DFT results

The (10-11) face of trigonal PtBaTeO6 in P312, #149 was studied in DFT (r2SCAN) (remark: may be polar), where its surface energy equals 1.1 J/m².
Within DFT (PBEsol), the (20-1) face of monoclinic CuGeSiP3 in Cm, #8 is found to have a surface energy of 0.8 J/m².
Within DFT (r2SCAN), the (112) face of tetragonal Ir3Ge in I4/mcm, #140 is found to have a surface energy of 2.4 J/m².
The (001) face of orthorhombic MoYO3 in Pnma, #62 was studied in r2SCAN+U+rVV10, where its surface energy equals 1.9 J/m².
Within DFT (PBEsol), the (10-10) face of trigonal Zr2O in P312, #149 is found to have a surface energy of 2.0 J/m².
The (11-2) face of monoclinic ZrLu2O5 in C2/c, #15 was studied in DFT (r2SCAN), where its surface energy equals 1.2 J/m².
Within DFT (r2SCAN), the (210) face of cubic IrSrP in P213, #198 is found to have a surface energy of 1.2 J/m².
Within r2SCAN+rVV10, the (10-17) face of rhombohedral SiAs2Se4 in R-3m, #166 is found to have a surface energy of 0.3 J/m².
The (130) face of orthorhombic SnScCuS3 in Cmc21, #36 was studied in DFT (r2SCAN), where its surface energy equals 0.4 J/m².
Within DFT (r2SCAN), the (21-30) surface of Hf6CoBi2 in P-62m (no spin) is found to have a surface energy of 1.5 J/m².
Within DFT (r2SCAN), the (20-23) face of hexagonal Zn2Pd3Er in P63/mmc, #194 is found to have a surface energy of 1.4 J/m².
Within DFT (r2SCAN), the (10-12) face of hexagonal Ti2Ge in P63/mmc, #194 is found to have a surface energy of 1.8 J/m².
Within r2SCAN+rVV10, the (311) surface of Ti3Hg3O in Fd-3m (remark: perhaps lowered by a distortion) is found to have a surface energy of 1.0 J/m².
Within DFT (r2SCAN), the (210) face of tetragonal CoHf5Sb2 in I4/mcm, #140 is found to have a surface energy of 1.5 J/m².
Within RPBE, the (111) face of tetragonal In3Ir in P42/mnm, #136 is found to have a surface energy of 0.5 J/m².
Within DFT (r2SCAN), the (11-21) surface of HoCuIn in P-62m is found to have a surface energy of 1.2 J/m².